{"compound": "alpha-cristobalite SiO₂ (101) surface carrying 4.9 × 10¹⁴ single silanols/cm²", "system": "band of the antisymmetric C-H stretch of CH3 bonded to N (the higher in wavenumber of 2 such; 6 modes per cell) at the reacting site after the step La-O-H* + Hf(NMe2)4 → La-O-Hf(NMe2)3* + HNMe2 (earlier: LaCp3 binds at O-H and loses Cp as CpH, then H2O replaces the grafted group's Cp with OH, releasing CpH (twice)), slab model with a cell area of 1.6 nm²", "method": "DFT-PBEsol", "remark": "not checked against measurements; another conformer than in r2SCAN+rVV10; other bonds also changed, which the equation doesn't show; the product may have lower forms; rough, from few k-points", "infrared intensity per cell, sum of the two in-plane polarizations [km/mol]": 120}
{"compound": "amorphous InZnO_x (In/Zn = 1/5)", "system": "O atom (bonded to 1 In and 3 Zn; 3.83 Å from the defect) at an O vacancy holding two H (charge +2; as one H on metal and a hydroxyl; the missing O was bonded to 4 Zn; nearest metals Zn at 1.9 Å, Zn at 2.0 Å, Zn at 2.2 Å, Zn at 2.4 Å and Zn at 2.7 Å)", "method": "DFT-r2SCAN", "remark": "not checked against measurements; a learned potential made the glass; without the cell's charged background, about 0.2 eV higher per unit of positive charge; with the core hole its sign may differ", "O 1s binding energy shift without final-state effects, relative to the O average in the defect-free film [eV]": -0.72, "initial-state oxygen 1s core-electron binding energy minus that of the same atom without the defect [eV]": -0.08}
{"compound": "a-InGaZnO (In:Ga:Zn = 3:1:1)", "system": "hydroxyl's O at interstitial H (charge -1; with two electrons trapped on metals)", "method": "LAK ΔSCF on r²SCAN geometries", "remark": "a learned potential made the glass; most sites may ionize in a larger cell; some sites aren't minima in HSE06; most sites include a lasting rearrangement of the glass; most sites are probably less stable than at charge +1", "site-to-site variation (1σ) in the O 1s core-level shift across 33 sites [eV]": 0.51}
{"compound": "rhombohedral perovskite AlLaO₃", "system": "point defect Cr_{Al}, net magnetization 2 μB (q = +1), 3 μB (q = 0)", "method": "DFT-HSE06", "remark": "such values missed their lab check", "lattice relaxation energy in charge state +1, starting from the relaxed structure of charge state 0 [eV]": 0.94, "Huang-Rhys parameter for charge state +1, from the relaxed geometry of charge state 0": 18, "accepting-mode phonon energy ħΩ for charge state +1, along the +1/0 configuration coordinate [meV]": 44, "lattice relaxation energy in charge state 0, starting from the relaxed structure of charge state +1 [eV]": 1.01, "Huang-Rhys parameter for charge state 0, from the relaxed geometry of charge state +1": 20, "accepting-mode phonon energy ħΩ for charge state 0, along the +1/0 configuration coordinate [meV]": 44}
{"compound": "gaseous Mo(CO)2(N2)", "system": "name: dicarbonyl(dinitrogen)molybdenum", "method": "binary-encounter-Bethe (BEB) theory on G0W0 levels//ωB97X-D3(BJ)", "remark": "not checked against measurements", "electron-impact ionisation rate coefficient for Maxwellian electrons at kT = 2 eV [m³/s]": 1.3e-15, "electron-impact ionisation rate coefficient for Maxwellian electrons at kT = 3 eV [m³/s]": 6.7e-15, "electron-impact ionisation rate coefficient for Maxwellian electrons at kT = 5 eV [m³/s]": 3.1e-14, "electron-impact ionisation rate coefficient for Maxwellian electrons at kT = 10 eV [m³/s]": 1.3e-13}
{"compound": "HCOOH(a) → HCOO(a) + H(a) on the Ru(0001) surface with a preadsorbed oxygen density of 9.8 atoms/nm²", "system": "periodic surface cell of 1.02 square nanometres", "method": "harmonic transition-state theory on optB88-vdW//rev-vdW-DF2", "remark": "the same calculation in rev-vdW-DF2 missed its lab check on clean surfaces' barriers; any barrier to entering the layer is left out", "log10(s_r) at 300 °C, with s_r the reactive sticking coefficient without blocking by the layer": -1.6}
{"compound": "cubic Al₂Pt", "space_group": "Fm3̄m", "system": "B hopping between interstitial positions, stable configuration: substitutional B on the Pt sublattice plus the ejected Pt atom", "method": "r²SCAN + harmonic transition-state theory", "remark": "not checked against measurements; the lowest interstitial has a host atom off its site, which may take a high barrier to reach; in the undisturbed crystal it would dissolve less, bind to vacancies much more strongly and perhaps move faster; reaching this path from the most stable site may cost more", "base-10 logarithm of the diffusivity D (m²/s) at 100 °C": -25.6, "base-10 logarithm of the diffusivity D (m²/s) at 400 °C": -17.1, "base-10 logarithm of the diffusivity D (m²/s) at 800 °C": -13.2, "Arrhenius activation energy E_a of diffusion at 400 °C [eV]": 1.41, "log₁₀ of the diffusivity prefactor in m²/s at 400 °C": -6.5}
{"compound": "the aqueous oxidation of the Si-As bond of SiH2(OH)-AsH2 (a cluster model of arsenic-doped silicon) by H2O2 with F⁻", "system": "3 further explicit waters, etchant at 1 mol/L, its parts already together, multistep oxidation", "method": "PBE0-D3(BJ)/SMD//B3LYP-D4", "remark": "this method missed its lab check; the change with temperature is unreliable", "log10(k_Eyring/s⁻¹) per bond at 80 °C with 1 mol/L pre-associated etchant": 2.0}